Simulation summary

| Formula | Space group | System | Functional | Remark | Calculated direct band gap [eV] | measured |
|---|---|---|---|---|---|---|
| MoSeTe | Imm2 | sheet, 2 layers | r2SCAN+rVV10 | - | 1.208 | - |
| (010)-oriented AlHg2KS4 surface | I222 | 11.2 Å thick film | HSEsol+SOC | - | 2.980 | - |
| (001)-oriented CaLiAs surface | Pnma | 7.8 Å thick film | DFT-HSE06 | - | 1.257 | - |
| Al3As2Sb | P6_3mc | - | DFT-PBEsol | - | 0.679 | - |
| anticotunnite Cs2S | - | - | HSE03 | - | 2.875 | - |
| (100)-oriented Sn2PbTe3 surface | Immm | 4.5 Å thick film | DFT-HSE06 | - | 1.400 | - |
| (100)-oriented Hg4CdSSe4 surface | I-4m2 | 4.3 Å thick film | DFT-PBEsol | - | 1.171 | - |
| (110)-oriented CdSrRaSb2 surface | Cmc2_1 | 9.4 Å thick film | HISS | - | 1.388 | - |
| (100)-oriented TlAuS2 surface | P4/mbm | 3.7 Å thick film | DFT-HSE06 | - | 1.522 | - |
| CsCl2 | C2/m | (010) surface, 7.1 Å film | HSE03 | - | 2.084 | - |
| YAuO | P4/nmm | (100) surface, 5.7 Å film | DFT-HSE06 | - | 0.885 | - |
| Cd4MgSe5 | Cm | - | DFT-HSE06 | - | 1.825 | - |
| (100)-oriented CdCa2AsSb surface | Cmc2_1 | 8.8 Å thick film | BLYP | - | 0.595 | - |
| MgZn2F6 | P-31m | (10-10) surface, 8.8 Å film | vdW-DF3-opt2 | - | 4.607 | - |
| TiMgN2 | R-3m | - | DFT (LDA) | - | 1.351 | - |
| Au3TlO6 | C2/m | - | HSE06+D3 | - | 2.778 | - |
| (100)-oriented Li2RbF3 surface | I4/mmm | 7.7 Å thick film | DFT-HSE06 | - | 7.559 | - |
| (010)-oriented Ag2CaBa2S4 surface | C2/m | 8.1 Å thick film | SOGGA | - | 1.153 | - |
| (100)-oriented ThAsS surface | P4/nmm | 7.9 Å thick film | HSEsol | - | 1.103 | - |
| (001)-oriented SiSn surface | Fmmm | H-terminated 5.5 Å slab | DFT-PBEsol | - | 0.889 | - |
| Ag3AuS2 | Ibam | (010) surface, 12.7 Å film | HSE12+SOC | - | 2.660 | - |
| HgZn4S2Te3 | R3m | (11-20) surface, 6.2 Å film | DFT-HSE06 | - | 2.377 | - |
| (010)-oriented ScLa3O6 surface | Amm2 | 14.0 Å thick film | DFT-HSE06 | doubtful: the cell's symmetry or starting geometry may have kept it from a lower structure | 3.811 | - |
| HgZn2S3 | P21 | (110) surface, 11.4 Å film | HISS | - | 3.076 | - |
| 3R-WS2 | - | - | rev-vdW-DF2 | - | 1.876 | smallest direct gap = 2.06 eV (3R, 77 K, A exciton transition energy, exciton binding not added) |
| (010)-oriented Ti2K2O5 surface | C2/m | 7.5 Å thick film | DFT-HSE06 | - | 5.326 | - |
| (010)-oriented AlInPAs surface | Cm | 4.1 Å thick film | DFT-r2SCAN | - | 2.422 | - |
| (110)-oriented AlAs surface | - | 10.0 Å thick film | PBE0@PBE | - | 2.621 | bulk AlAs (zincblende, F-43m): smallest direct gap = 2.95 eV (300 K) |
| AlGa2N2P | Imm2 | - | DFT-HSE06 | - | 1.158 | - |
| AsSe2 | C2/m | sheet, 3 layers | r2SCAN+D3(BJ) | - | 1.355 | - |
| (100)-oriented CaKAs surface | P4/nmm | 7.6 Å thick film | HSE03 | - | 1.151 | - |
| (101)-oriented SrRbCl2Br surface | P4/mbm | 9.4 Å thick film | DFT-HSE06 | - | 5.405 | - |